Cl-substituted ZnSe (F-43m, 3.12% Cl occupancy on the Se site, 6.9×10²⁰ cm⁻³), periodic charge-neutral doping, pristine r2SCAN lattice constants, SOC not included by TASK on r2SCAN geometries (remark: not checked against measurements) => ratio of free-electron concentration to dopant concentration 1
cubic BN (F-43m) with a 3.12% Sn fraction on the B sublattice (2.7×10²¹ cm⁻³), periodic charge-neutral doping, pristine r2SCAN lattice constants, SOC not included by DFT-r2SCAN (remark: not checked against measurements) => ratio of free-electron concentration to dopant concentration 1
cubic BN (F-43m) with a 3.12% Si fraction on the B sublattice (2.7×10²¹ cm⁻³), periodic charge-neutral doping, pristine r2SCAN lattice constants, SOC not included by DFT-r2SCAN (remark: not checked against measurements) => ratio of free-electron concentration to dopant concentration 1
Al-substituted ZnTe (F-43m, 3.12% Al occupancy on the Zn site, 5.6×10²⁰ cm⁻³), periodically arranged neutral impurities, cell dimensions from r2SCAN+rVV10 for the undoped crystal, no spin-orbit interaction by HSE06 on r2SCAN geometries (remark: not checked against measurements) => ratio of free-electron concentration to dopant concentration 1, computed undoped host band gap 2.286 eV
BAs:S (F-43m, [S] = 2.3×10²¹ cm⁻³, 6.25% of the As sublattice), periodic charge-neutral doping, pristine r2SCAN lattice constants, SOC not included by TASK on r2SCAN geometries (remark: not checked against measurements) => ratio of free-electron concentration to dopant concentration 1
cubic BN (F-43m) with a 1.56% O fraction on the N sublattice (1.3×10²¹ cm⁻³), periodic charge-neutral doping, pristine r2SCAN lattice constants, SOC not included by HSE06 on r2SCAN geometries (remark: not checked against measurements) => ratio of free-electron concentration to dopant concentration 1, computed undoped host band gap 5.786 eV
Si3Ge (P-4m2) with As on 1.04% of the Si sites (3.8×10²⁰ cm⁻³), ordered alloy, periodic array of neutral dopants, site beside 2 Si and 2 Ge, at the undoped r2SCAN lattice, site symmetry mm2, no spin-orbit coupling by TASK on r2SCAN geometries (remark: not checked against measurements; another form is close in energy, and other methods may prefer it) => ratio of free-electron concentration to dopant concentration 1
Te-substituted AlP (F-43m, 3.12% Te occupancy on the P site, 7.6×10²⁰ cm⁻³), periodic charge-neutral doping, pristine r2SCAN lattice constants, SOC not included by TASK on r2SCAN geometries (remark: not checked against measurements) => ratio of free-electron concentration to dopant concentration 1
cubic SrTiO3 (Pm-3m) with a 2.08% Cl fraction on the O sublattice (1.0×10²¹ cm⁻³), periodic charge-neutral doping, pristine r2SCAN lattice constants, SOC not included by LAK on r2SCAN geometries (remark: not checked against measurements; forms that distort the whole host were lower) => ratio of free-electron concentration to dopant concentration 1
Zn2SnO4 (P4122) with substitutional Ta_Sn on 6.25% of Sn sites, 7.7×10²⁰ /cm³, periodic charge-neutral doping, pristine r2SCAN lattice constants, SOC not included by TASK on r2SCAN geometries (remark: not checked against measurements) => ratio of free-electron concentration to dopant concentration 1
InGaZnO4 (space group R3m) doped with 3.1×10²¹ cm⁻³ Ti on 25% of the Zn sites, gallium and zinc occupying different crystal layers, neutral dopant superlattice, r2SCAN cell parameters of the undoped host, site symmetry m (C_s), SOC excluded by LAK on r2SCAN geometries (remark: not checked against measurements; another form is close in energy, and other methods may prefer it; one dopant per cell can't show mixed charge states) => ratio of free-electron concentration to dopant concentration 1
ZnO (P63mc) with Ce on 2.78% of the Zn sites (1.2×10²¹ cm⁻³), periodic array of neutral dopants, at the undoped r2SCAN lattice, site symmetry m, no spin-orbit coupling by DFT-r2SCAN (remark: not checked against measurements; another form is close in energy, and other methods may prefer it; one dopant per cell can't show mixed charge states) => ratio of free-electron concentration to dopant concentration 1
In_Cd-doped wurtzite CdS (P63mc, 1.39% of Cd sites, 2.8×10²⁰ cm⁻³), periodically arranged neutral impurities, cell dimensions from r2SCAN+rVV10 for the undoped crystal, no spin-orbit interaction by DFT-r2SCAN (remark: not checked against measurements) => ratio of free-electron concentration to dopant concentration 1
InGaZnO4 (space group R3m) doped with 1.4×10²¹ cm⁻³ Ta on 11.1% of the Zn sites, gallium and zinc occupying different crystal layers, neutral dopant superlattice, r2SCAN cell parameters of the undoped host, site symmetry m (C_s), SOC excluded by LAK on r2SCAN geometries (remark: not checked against measurements; another form is close in energy, and other methods may prefer it; one dopant per cell can't show mixed charge states) => ratio of free-electron concentration to dopant concentration 2
Zn2SnO4 (P4122) with substitutional Zr_Zn on 3.12% of Zn sites, 7.7×10²⁰ /cm³, neutral impurity under periodic boundary conditions, site surrounded by 6 O, site-symmetry group 2, cell held at the undoped r2SCAN lattice, without spin-orbit coupling by TASK on r2SCAN geometries (remark: not checked against measurements; another form is close in energy, and other methods may prefer it) => ratio of free-electron concentration to dopant concentration 2
diamond (space group Fd-3m) doped with 0.781 at.% substitutional antimony on carbon sites (1.4×10²¹ atoms/cm³), periodic charge-neutral doping, pristine r2SCAN lattice constants, SOC not included by LAK on r2SCAN geometries (remark: not checked against measurements) => ratio of free-electron concentration to dopant concentration 1